Ru(0001) (clean surface), reaction [C6H17N2Si]* + HfCp2Me2 → Me* + [C6H17N2Si]Hf(C5H5)2Me* (HfCp2Me2 = bis(cyclopentadienyl)dimethylhafnium) at a full inhibitor layer of bis(dimethylamino)dimethylsilane (bound by SiMe2(NMe2)2 → SiC6H17N2* + ½ H2; 1.9 per nm²), less one molecule per cell,, 1.57 nm² cell, gas at 10 Pa | transition-state theory on r2SCAN+rVV10 (remark: not checked against measurements; from a constrained structure, not a true saddle; the product can fall back, so it assumes a further step that takes 1 s; with estimated vibrations) | log10 of the site-normalized net reaction rate in s⁻¹ at 150 °C, with competing channels neglected: -20.8 | log10 of the site-normalized net reaction rate in s⁻¹ at 250 °C, with competing channels neglected: -16.7 | log10 of the site-normalized net reaction rate in s⁻¹ at 350 °C, with competing channels neglected: -15.9
hydroxylated monoclinic ZrO2(-111), with 4.5 bridging OH per nm², reaction MoO2(acac)2 → MoO2(acac)* + acac* (MoO2(acac)2 = bis(acetylacetonato)dioxomolybdenum), 1.33 nm² cell | ωB97M-V//r2SCAN+rVV10 (remark: r2SCAN+rVV10 missed its lab check on barriers; a lower path may exist; the saddle may be that of another motion) | apparent activation energy relative to the separated reactants: -1.11 eV